Computed values

Task: estimate the r2SCAN+rVV10//rev-vdW-DF2 result for scission of surface-bound COOH into surface-bound CO and OH on Co(0001) (remark: not checked against measurements).
Answer: reaction energy (each species adsorbed separately) -1.07 eV

Q: What does ωB97X-D3(BJ) give for gaseous AlMe2(AsH3)⁺ (singlet, cation of: (arsine)dimethylaluminium)?
A: The Hirshfeld charge on the Al atom is 0.67 e, the Hirshfeld charge on each methyl ligand is -0.07 e and the Hirshfeld charge on the arsine ligand is 0.48 e.